## β-Si₃N₄ (0001) with surface densities of 6.0 nm⁻² for NH₂ and 6.0 nm⁻² for NH, I atom (in I3Si; bonded to Si; one of 3 alike) of the adsorbed product of the step N-H* + SiI4 → N-SiI3* + HI, adsorbed at an areal density of 0.67/nm²
PBEsol ΔSCF on r2SCAN+rVV10 geometries results
remark: not checked against measurements; the product may have lower forms
core-level I 3d5/2 binding-energy shift (relative to I bonded to Si in gaseous SiI4): -1.94 eV

## HfO₂(1̄11) (monoclinic, clean surface), I atom (bonded to Hf) of intact adsorbed HfI4, adsorbed at an areal density of 0.76/nm²
PBEsol ΔSCF on r2SCAN+rVV10 geometries results
remark: not checked against measurements
core-level I 3d5/2 binding-energy shift (relative to I bonded to Hf in gaseous HfI4): -2.14 eV

## gaseous iodoethane (EtI), I atom (bonded to C), gas phase, single molecule
all-electron r2SCAN ΔSCF on r2SCAN+rVV10 geometries results
core-level I 3d5/2 binding-energy shift (relative to I bonded to H in gaseous HI): -1.19 eV

## (101)-oriented α-cristobalite SiO₂ with a single-silanol surface concentration of 4.9 × 10¹⁴ cm⁻², I atom (in a molecule with no bond to the surface; bonded to 5 F) of intact adsorbed IF5, adsorbed at an areal density of 0.61/nm²
PBEsol ΔSCF on r2SCAN+rVV10 geometries results
remark: not checked against measurements
core-level I 3d5/2 binding-energy shift (relative to I bonded to 5 F in gaseous IF5): -1.16 eV

## uncovered (111) face of rhodium, I atom (bonded to 3 Rh of the surface) of reacted HI (split into I (on Rh) and H (on Rh)), adsorbed at an areal density of 1.01/nm²
RPBE ΔSCF on r2SCAN+rVV10 geometries results
remark: not checked against measurements; other products may be lower
core-level I 3d5/2 binding-energy shift (relative to I bonded to H in gaseous HI, after adding the adsorbate-free surface's work function): -2.81 eV